First-principles data

HSE run on orthorhombic Cu₂Pt₃Fe(010) (Cmmm), 17.5 Å film finished: electronic density of states near the Fermi level (within about 0.2 eV) = 0.262 states/eV per atom, spin polarization P close to the Fermi level = -18.00 %, maximum spin magnetic moment on a single atom = 3.824 μ_B
r²SCAN run on cubic IrBaNaH₆ (F4̄3m) finished: a = 7.784 Å
r²SCAN run on tetragonal PtCo₂ (I4/mmm), neutral Cᵢ center, 27-atom cell, Pt-rich (remark: doubtful: it includes the strain energy of another functional's geometry) finished: E_f = 1.63 eV
vdW-DF run on AuAgF6 (P312), neutral Cu interstitial, 24-atom cell finished: calculated HOMO-LUMO gap = 0.000 eV
BEEF-vdW run on tetragonal Ga₂NiRhLa(100) (P4/nmm), 4.3 Å film (remark: doubtful: it includes the strain energy of another functional's geometry) finished: E_surf = 1.18 J/m²
SCAN+rVV10 run on monoclinic AlPSe₃ (C2/m), neutral Se(P) center, 30-atom cell finished: total magnetization of the cell = 1.001 μ_B, maximum spin magnetic moment on a single atom = 0.283 μ_B
HSE run on monoclinic AuRh₂Mg₈(001) (C2/m), 6.2 Å film finished: work function Φ = 3.38 eV
HSE run on trigonal Cu₂AgRu(112̄0) (P3m1), 4.0 Å film (remark: doubtful) finished: work function Φ = 4.23 eV